Calculated properties

With GGA-PBE, we obtain for KLaRu2O6 (#123) (+2.25% [100]/[001] shear strain) a density of states within about 0.2 eV of the Fermi energy of 0.703 states/eV per atom, a ΔE vs. the undeformed cell of 1.323 meV/atom and a shear stress component of 1.522 GPa.